Calculated properties

Task: estimate the TPSS result for NaI (Fm-3m) (+0.5% biaxial strain in the (111) plane).
Answer: computed band gap 3.9 eV
In experiments on unstrained NaI (Fm-3m), the band gap is 5.8 eV.

Task: estimate the PBE0@PBE result for Al2AsPO8 (P222) (-2.4% biaxial strain in the (100) plane).
Answer: computed band gap 6.3 eV

Task: estimate the PBE+D3(BJ) result for hexagonal BiVSe4 (P-6m2, #187).
Answer: volume 23 Å³/atom

Q: What does rSCAN give for trigonal Si4C3Ge (P3m1, #156) (under 4.5 GPa pressure)?
A: The density of states within about 0.2 eV of the Fermi level is 0.202 states/eV per atom.